Calculated properties

| formula | case | functional | remark | ²⁹Si isotropic hyperfine coupling constant [MHz] | b(²⁹Si) (A∥ = a + 2b) [MHz] |
|---|---|---|---|---|---|
| 4H-SiC | P-for-Si substitution next to a vanadium-for-Si substitution, 4H polytype, charge 0, spin 1, on the quasi-cubic site of Si and the quasi-cubic site of Si, about C1 symmetry, nucleus: Si with 4 C at 1.84 to 1.90 Å, 3.09 Å from the atom with the most spin, mean of 2 alike | DD-PBE0 on HSE06 geometries | the isotropic part lacks core polarization | -18.2 | -0.96 |